B3LYP-D4/C-PCM predicts that the second transition state in the aqueous oxidation of the Ga-As bond of GaCl2(H2O)-AsH2 (a cluster model of GaAs) by Br2 (3 further explicit waters, etchant at 1 mol/L, multistep oxidation; at this point: Ga-As breaks) has an internuclear distance of the scissile Ga–As bond to the leaving group of 3.508 Å and an unsigned wavenumber of the imaginary mode of 81 cm⁻¹.